Calculated properties

Q: What does DFT (r2SCAN) give for the (102) surface of Co7ZnB4 (Amm2)?
A: The γ_surf is 2.65 J/m2.

Task: estimate the DFT (r2SCAN) result for CdGeN2 (Pna21) (temperature: 300).
Answer: largest principal value of the r2SCAN BTE lattice thermal conductivity tensor at room temperature 27.41 W/(m·K), average lattice thermal conductivity κ_L at room temperature without isotope scattering (Boltzmann transport equation, r2SCAN) 26.97 W/(m·K), Γ_4ph/Γ_total of heat-carrying phonons at room temperature (r2SCAN, BTE) 3.9 %, mean free path above which phonons carry half of the heat at room temperature (Boltzmann transport, r²SCAN) 502.8 nm, κ_lat along the a axis at room temperature from the phonon Boltzmann equation in r2SCAN 23.47 W/(m·K) and r2SCAN lattice thermal conductivity κ_L in the b direction at room temperature from the phonon Boltzmann equation 27.41 W/(m·K)

Task: estimate the strained cells' stresses (r2SCAN) result for AgCuSc2Te4 (R3m) (temperature: 900, bands: hse06, carriers: electrons, doping: 19).
Answer: AMSET input longitudinal modulus 82 GPa

Q: What does vdW-DF-cx give for TaOBr2 (C2/m)?
A: The computed energy band gap is 0.83 eV.

Task: estimate the hybrid DFT (HSE06) result for BaEr2PtO5 (Pnma) (remark: 4f levels left out).
Answer: computed smallest direct gap 4.15 eV

Q: What does DFT (r2SCAN) give for K5V10O27F (Pm)?
A: The mean atomic volume is 15.4 A^3/atom.

Q: What does DFT (r2SCAN) give for CuBO2 (I-42d)?
A: The G-modulus is 80 GPa and the Young's modulus (Y) is 214 GPa.

Q: What does r2SCAN+rVV10 give for Na4CoGa3O8 (R-3m)?
A: The mean atomic volume is 9.7 A^3/atom.

Q: What does r2SCAN+rVV10 give for LiZnTiWO6 (P-1)?
A: The computed energy band gap is 1.11 eV.

Task: estimate the DFT (r2SCAN) result for the (01-12) face of TiMo2 (P-3m1).
Answer: γ_surf 2.73 J/m2

Task: estimate the Boltzmann equation in PET-MAD, on a structure that the potential relaxed and DFT didn't result for Li6BeCl8 (F-43m) (temperature: 300).
Answer: directionally averaged lattice contribution to the thermal conductivity at room temperature (MLFF + BTE) 1.16 W/(m·K), κ_ph at room temperature along the most thermally conductive direction, from the BTE using a machine learning potential (MLP) 1.16 W/(m·K), κ_L along the lowest-κ direction at room temperature (MLIP, BTE) 1.16 W/(m·K), max-to-min anisotropy ratio of the phonon thermal conductivity at room temperature from BTE calculations with a machine-learned force field 1.00, isotopically pure mean κ_L at room temperature (MLIP, BTE) 1.18 W/(m·K) and MLIP-BTE average phonon linewidth normalized by frequency at room temperature 6.40 %

Task: estimate the r2SCAN+U result for FeO2 (C2/m).
Answer: G-modulus 53 GPa and Young's modulus (Y) 127 GPa